Compound  Space group  System  Functional  Remark  Maximum zone-center phonon frequency (no LO-TO splitting) [cm⁻¹]
potassium indium selenide KInSe  Cmcm  using the KAuSe cell parameters  r²SCAN  without LO-TO splitting  228
TlGaMgSe$_2$Te$_2$  C2  strained +1.5% in shear between [001] and [010]  PET-MAD-S 1.6 (machine-learned potential)  without LO-TO splitting  265